r²SCAN+rVV10 shifted to the HSE06 gap gives triclinic C13H9CdN5S5 in P-1 a refractive index in the long-wavelength limit of 1.89, an optical dielectric constant of 3.58, an optical constant n at 589 nm of 1.96, an optical birefringence (λ → ∞) of 0.231, a birefringence value (Δn) at λ = 589 nm of 0.259 and an Abbe no. of 17.
r²SCAN+rVV10 gives Np-237 Moessbauer spectrometry of rhombohedral NpSe2I12 in R-3m an isomeric shift of Np referred to NpAl2 of 2 mm/s.
r²SCAN predicts that orthorhombic BaScZn10 in Pmmm has a plasma frequency of 4.26 eV, a root mean square (RMS) electron velocity on the Fermi surface of 5.75 ×10⁵ m/s, a ρλ of 17.2 ×10⁻¹⁶ Ω m², a minimum plasma energy ħω_p of 3.29 eV, a ħω_p (max) of 5.11 eV and a ρλ product along the best axis of 13.5 ×10⁻¹⁶ Ω m².
r²SCAN gives monoclinic Ti3Te2Se2 in C2/m a density of states at the Fermi level with spin-orbit coupling of 0.43 per eV per atom.